Cd2Zn8Te5SSe4 (Pm)
functional: PBEsol
remark: doubtful: it includes the strain energy of another functional's geometry
mixing energy relative to CdZn4S3Se2 and CdZn4Te3Se2 in the Cm structure: -0.400 meV atom⁻¹

Cd2Zn8Te3S3Se4 (#6)
functional: PBE
remark: doubtful: it includes the strain energy of another functional's geometry
mixing energy relative to CdZn4S3Se2 and CdZn4Te3Se2 in the Cm structure: 9.387 meV atom⁻¹